First-principles data

crystal, symmetry, system, method, result
orthorhombic Ru4Ta3Mg, Pmmm, Ru-99 Mossbauer data, r2SCAN, mean isomer shift against Ru metal -0.11 mm/s
orthorhombic PdNa2O2, Cmc21, -, r2SCAN, electron mass (along a) 0.72 m_e; electron mass (along b) 5.2 m_e; electron mass (along c) 8.3 m_e
orthorhombic NbCuLi2S4, Pmn21, -, r2SCAN, distance to the next valence band 0.00 eV
tetragonal AgPdBa2, P4/mmm, -, r2SCAN, width of hyperbolic range 0.00 eV; mean interband ε2 from 800 to 2500 nm 4.4
orthorhombic CaTi2O10P2, Fdd2, -, r2SCAN, shear modulus 70.4 GPa; Young's modulus 177 GPa; Poisson ratio 0.26; density 3.48 g/cm³; hydrostatic bulk modulus 118 GPa; universal anisotropy index 0.29
Cs2Rb5Au3O2, I4/mmm, -, r2SCAN shifted to the HSE06 gap, refractive index at long wavelengths 2.00; electronic permittivity 3.98; refractive index at 589 nm 2.11; birefringence at long wavelengths 0.162; birefringence at 589 nm 0.403; onset of direct absorption at 1 per μm 1.40 eV
orthorhombic CuY3, Immm, -, r2SCAN, colour CIELAB (L*) 75; colour CIELAB (a*) 0.00; colour CIELAB (b*) -2; colour CIELAB (C*) 2
trigonal SnNpHgI6, P312, -, r2SCAN+rVV10, calculated least direct gap 0.22 eV; calculated band gap with spin-orbit coupling 0.21 eV
monoclinic W2GdKO8, C2/c, Gd-155 Mossbauer data, r2SCAN, isomer shift against a source in SmPd3 (Gd) 0.56 mm/s; quadrupole coupling (Gd) 5.43 mm/s; field gradient Vzz (Gd) 12.3 ×10²¹ V/m²; field gradient's asymmetry (Gd) 0.20
monoclinic Pu2MgRb2S6, C2/m, -, r2SCAN+rVV10, mean electron effective mass 14.00 electron masses
trigonal FeNaCs2H6, P-3m1, -, HSE06, calculated least direct gap 3.32 eV
orthorhombic Au3Pd2Sr3, Cmcm, -, r2SCAN, calculated band gap 0.0 eV